HSE06+D3(BJ) gives ordered In0.5Ga0.5P0.5As0.5 (11-20) (P3m1) (film thickness 8.1 Å) a calculated E_gap of 2.11 eV. PBE+D3(BJ) predicts that Cl substituting for Se (site 3 of 5) in Nb2W2S3Se5 (P3m1) (20% Cl) has a unit-cell edge length a of 3.267 Å, a unit-cell parameter c of 24.96 Å, a ⟨d⟩ from the doped site to its 3 NNs of 2.518 Å and a change in average atomic volume of -1.465 %. r2SCAN+D3(BJ) predicts that a neutral hafnium interstitial in Sn2HfS5Se (P3m1) (36-atom supercell) has a displacement d_max of the most displaced host atom of 0.355 Å. MACE-MPA-0 (machine-learned potential) gives Ti3CN2 (Immm) an isotropic shear modulus μ (Hill approximation) of 206.0 GPa and a polycrystalline Young's modulus (Hill) of 498.1 GPa.